{"compound": "bare α-Al2O3(0001)", "system": "band of the antisymmetric C-H stretch of CH3 bonded to Si (5 modes per cell) at the reacting site after the step SiMe3Cl → SiMe3* + Cl*, 1.4 nm² cell", "method": "rev-vdW-DF2", "remark": "such values missed their lab check in r2SCAN+rVV10; other bonds also changed, which the equation doesn't show; the product may have lower forms", "intensity-weighted mean harmonic frequency [cm^-1]": 3025}
{"compound": "prereactive complex in the gas-phase abstraction reaction of Zn(CH3)2 with NH2 forming Zn(CH2)(CH3) and NH3", "system": "multiplicity = 2", "method": "PBE0-D3(BJ)//ωB97X-D3(BJ)", "remark": "not checked against measurements", "H − H(separated reactants) at 298 K [kJ/mol]": -55.3}
{"compound": "Y–O scission reaction between H3PO4 and a water-solvated yttrium silicate cluster (Y(OH)2(H2O)-OSi(OH)3)", "system": "3 added explicit waters, c(etchant) = 1 mol/L, via initial addition of the new group to the metal", "method": "ωB97M-V/C-PCM//B3LYP-D4", "remark": "this method missed its lab check; includes the metal's uptake of water; the metal may hold too few waters; forms with a further bridge, which can be much lower, were left out", "ΔGPC relative to isolated reactants (T = 25 °C) [kJ/mol]": -137.1}
{"compound": "rutile SnO2", "space_group": "P42/mnm", "system": "Al on Sn's site next to N on O's site, charge -1, spin 1/2, about C2v symmetry, nucleus: N with 1 Al at 2.03 Å and 2 Sn at 2.11 Å, part of the defect and with the most spin", "method": "HSE06", "p-orbital spin population in the atom's PAW sphere [electrons]": 0.585}
{"compound": "the reaction cyclo[CCCHCHCHCH]* → CCHCHCHCHC* on Si/Ti-terminated C54-TiSi2(131) (axes a < b < c)", "method": "harmonic transition-state theory on RPBE//rev-vdW-DF2", "remark": "a much lower path may exist", "200 °C forward rate constant, log10(k/s⁻¹)": -0.1, "300 °C forward rate constant, log10(k/s⁻¹)": 2.4, "400 °C forward rate constant, log10(k/s⁻¹)": 4.2, "log10 of the reverse rate constant in s⁻¹ at 300 °C": 7.1}
{"compound": "Ta-doped MgZnO2 (Pmc2₁), 6.25% Ta_Mg, 1.3×10²¹ cm⁻³", "system": "ordered alloy, periodic array of neutral dopants, at the undoped r2SCAN lattice, site symmetry 1, no spin-orbit coupling", "method": "TASK on r²SCAN geometries", "remark": "the same calculation in HSE06 missed its lab check; another form is close in energy, and other methods may prefer it", "calculated carrier-induced bandgap shift at matched electron density (undoped host, uniform neutralising background) [eV]": -0.095, "increase in the absorption threshold energy on adding the same number of electrons to the undoped host in jellium [eV]": 0.948, "m*e,opt of the undoped host at matched carrier density with jellium compensation [m_e]": 0.512, "bare plasma energy of the jellium-doped host at the same electron density [eV]": 1.89}
{"compound": "aqueous conversion of [Cu(C3H4N2)3(H2O)2]²⁺ (square pyramidal, doublet, ligand bound by 3 ring N, protonated at ring N ×3) to [Cu(C3H4N2)3(H2O)3]²⁺ (octahedral, doublet, ligand bound by 3 ring N, protonated at ring N ×3)", "system": "balanced by liquid water; ligand, in any protonation state: imidazole", "method": "ωB97M-V/SMD//B3LYP-D4 with 12 explicit outer waters and a learned potential's vibrations", "remark": "not checked against measurements; unsure by about 10 kJ/mol", "standard-state Gibbs free energy change (25 °C) [kJ/mol]": 6.0}
{"compound": "ordered Mg0.75Cd0.25Te", "space_group": "P-43m", "system": "Ti in an interstitial position (Ti_{i}), alloy with an ordered atomic arrangement", "method": "DD-RSH-CAM", "remark": "a lower state may be missing; this method missed its lab check on levels", "300 K emission peak width (FWHM) for capture of a VBM hole by the +1 charge state [eV]": 0.29}